Simulation summary

G0W0 from r²SCAN (with r²SCAN's spin-orbit coupling added) run on As2TeSe2 (space group P21/c) finished: calculated least direct gap by G0W0 with spin-orbit coupling = 1.95 eV, calculated excess of the least direct gap over the band gap by G0W0 with spin-orbit coupling = 0.19 eV
G0W0 from r²SCAN (with r²SCAN's spin-orbit coupling added) run on spinel magnesium scandium selenide finished: calculated least direct gap by G0W0 with spin-orbit coupling = 2.64 eV, calculated excess of the least direct gap over the band gap by G0W0 with spin-orbit coupling = 0.00 eV
G0W0 from r²SCAN (with r²SCAN's spin-orbit coupling added) run on MgBiS2Br (space group C2/m, No. 12) finished: calculated least direct gap by G0W0 with spin-orbit coupling = 3.01 eV, calculated excess of the least direct gap over the band gap by G0W0 with spin-orbit coupling = 0.04 eV
G0W0 from r²SCAN (with r²SCAN's spin-orbit coupling added) run on Sr2SBr2 (space group P-3m1, No. 164) finished: calculated least direct gap by G0W0 with spin-orbit coupling = 6.19 eV, calculated excess of the least direct gap over the band gap by G0W0 with spin-orbit coupling = 0.39 eV
G0W0 from r²SCAN (with r²SCAN's spin-orbit coupling added) run on beta-As2Te3 (space group R-3m) finished: calculated least direct gap by G0W0 with spin-orbit coupling = 0.36 eV, calculated excess of the least direct gap over the band gap by G0W0 with spin-orbit coupling = 0.03 eV
G0W0 from r²SCAN (with r²SCAN's spin-orbit coupling added) run on NaLaTi2O6 (sodium lanthanum titanate) (space group R3, No. 146) finished: calculated least direct gap by G0W0 with spin-orbit coupling = 4.17 eV, calculated excess of the least direct gap over the band gap by G0W0 with spin-orbit coupling = 0.10 eV
G0W0 from r²SCAN run on KHS2O7 (potassium hydrogen pyrosulfate) (space group P2_1/c, No. 14) finished: calculated least direct gap by G0W0 with spin-orbit coupling = 9.75 eV, calculated excess of the least direct gap over the band gap by G0W0 with spin-orbit coupling = 0.02 eV
G0W0 from r²SCAN (with r²SCAN's spin-orbit coupling added) run on HgMg2Se3 (space group Cc, No. 9) finished: calculated least direct gap by G0W0 with spin-orbit coupling = 2.60 eV, calculated excess of the least direct gap over the band gap by G0W0 with spin-orbit coupling = 0.00 eV
G0W0 from r²SCAN (with r²SCAN's spin-orbit coupling added) run on Pb3ZrTi2O9 (space group Pmm2) finished: calculated least direct gap by G0W0 with spin-orbit coupling = 3.99 eV, calculated excess of the least direct gap over the band gap by G0W0 with spin-orbit coupling = 0.29 eV
G0W0 from r²SCAN (with r²SCAN's spin-orbit coupling added) run on Rh2BaGe4S6 (space group Pbca, No. 61) finished: calculated least direct gap by G0W0 with spin-orbit coupling = 2.11 eV, calculated excess of the least direct gap over the band gap by G0W0 with spin-orbit coupling = 0.00 eV
G0W0 from r²SCAN run on CaV2O6 (space group C2/m) finished: calculated least direct gap by G0W0 with spin-orbit coupling = 5.20 eV, calculated excess of the least direct gap over the band gap by G0W0 with spin-orbit coupling = 0.06 eV
G0W0 from r²SCAN (with r²SCAN's spin-orbit coupling added) run on Cs2Pb2Se3 (space group C2/c) finished: calculated least direct gap by G0W0 with spin-orbit coupling = 1.81 eV, calculated excess of the least direct gap over the band gap by G0W0 with spin-orbit coupling = 0.11 eV
G0W0 from r²SCAN (with r²SCAN's spin-orbit coupling added) run on Ga4GeSb2Te (space group I-4) finished: calculated least direct gap by G0W0 with spin-orbit coupling = 0.80 eV, calculated excess of the least direct gap over the band gap by G0W0 with spin-orbit coupling = 0.00 eV
G0W0 from r²SCAN (with r²SCAN's spin-orbit coupling added) run on In2Ba3O6 (space group I4/mmm, No. 139) finished: calculated least direct gap by G0W0 with spin-orbit coupling = 3.08 eV, calculated excess of the least direct gap over the band gap by G0W0 with spin-orbit coupling = 0.60 eV
G0W0 from r²SCAN (with r²SCAN's spin-orbit coupling added) run on BiTlO3 (space group R3c, No. 161) finished: calculated least direct gap by G0W0 with spin-orbit coupling = 2.47 eV, calculated excess of the least direct gap over the band gap by G0W0 with spin-orbit coupling = 0.02 eV
G0W0 from r²SCAN (with r²SCAN's spin-orbit coupling added) run on SnZrO3 (space group R-3, No. 148) finished: calculated least direct gap by G0W0 with spin-orbit coupling = 4.42 eV, calculated excess of the least direct gap over the band gap by G0W0 with spin-orbit coupling = 0.90 eV